Crystal, Space group, measured, Theory, Remark, ΔE_f [eV/atom]
rhombohedral intermetallic Mg2Cu3Zn, R-3m, -, LDA, doubtful: it includes the strain energy of another functional's geometry, -0.2
orthorhombic SnHgSTe, Pmn21, -, rev-vdW-DF2, -, -0.1
orthorhombic titanium vanadium silicide TiVSi4, Amm2, -, revPBE, doubtful: it includes the strain energy of another functional's geometry, -0.4
tetragonal rutile SnO2, -, "formation enthalpy = -577.63 kJ/mol (tetragonal, 298 K)", PBE, -, -1.6
tetragonal hafnium zirconium niobium nitride Hf2ZrNb2N5, I4mm, -, PBE, -, -1.5
Bi4S3Te3, R3m, -, PET-OMat-S (machine-learned potential), doubtful: it includes the strain energy of another functional's geometry, -0.3
Ti3Si5C8, P-4, -, LDA, -, -0.1
orthorhombic indium oxide In2O3, Fdd2, "In2O3 (cubic, Ia-3): formation enthalpy = -1.919 eV/atom (298.15 K)", PBEsol, -, -1.5